Calculated properties

Within r2SCAN+rVV10, an anatase-based superlattice with TiO2 and HfO2 layers parallel to the (100) plane (2 and 2 cation planes in turn, stress-free, space group Pmna, the ideal anatase cell's axes) (remark: this method missed its lab check; functionals give different space groups) is found to have a polar soft-mode frequency ωSM along a of 250 1/cm, a b-axis soft-mode frequency of 67 1/cm, a wavenumber of the soft transverse optical phonon polarised along c of 272 1/cm, a soft-mode fraction of the ionic dielectric constant along a of 0.48, a soft-mode share of the b-axis lattice permittivity of 0.46 and a fraction of the c-axis ionic permittivity due to the soft mode of 0.64. zinc- and tungsten-doped TiO2 anatase (1 Zn and 1 W in place of titanium in 16 formula units) (lowest-energy ordering found, stress-free Pmm2 structure, ideal anatase setting with a ≤ b) was studied in PBEsol (remark: the same calculation in r2SCAN+rVV10 missed its lab check), where its polar soft-mode frequency ωSM along a equals 53 1/cm, its b-axis soft-mode frequency equals 234 1/cm, its wavenumber of the soft transverse optical phonon polarised along c equals 312 1/cm, its soft-mode fraction of the ionic dielectric constant along a equals 0.16, its soft-mode share of the b-axis lattice permittivity equals 0.63 and its fraction of the c-axis ionic permittivity due to the soft mode equals 0.37. Within PBEsol, a perovskite (SrZrO3)_8 cell with Sc occupying 1 and Ta occupying 1 of the Zr positions (minimum-energy configuration among those sampled, fully optimized, P-1 symmetry, a ≤ b ≤ c in pseudocubic notation) (remark: the same calculation in r2SCAN+rVV10 missed its lab check; its force constants are noisier than usual) is found to have a polar soft-mode frequency ωSM along a of 117 1/cm, a b-axis soft-mode frequency of 139 1/cm, a wavenumber of the soft transverse optical phonon polarised along c of 153 1/cm, a soft-mode fraction of the ionic dielectric constant along a of 0.13, a soft-mode share of the b-axis lattice permittivity of 0.09 and a fraction of the c-axis ionic permittivity due to the soft mode of 0.18. perovskite KTaO3 ((110) film at -2% biaxial strain, space group Cmmm, pseudocubic axes a ≤ b) was studied in r2SCAN+rVV10 (remark: this method missed its lab check; functionals disagree on whether it's polar; r2SCAN+rVV10 missed a lab check of how strain shifts anatase's soft mode; the soft mode is very sensitive to the pseudopotentials), where its polar soft-mode frequency ωSM along a equals 51 1/cm, its b-axis soft-mode frequency equals 51 1/cm, its wavenumber of the soft transverse optical phonon polarised along c equals 173 1/cm, its soft-mode fraction of the ionic dielectric constant along a equals 0.72, its soft-mode share of the b-axis lattice permittivity equals 0.72 and its fraction of the c-axis ionic permittivity due to the soft mode equals 0.47.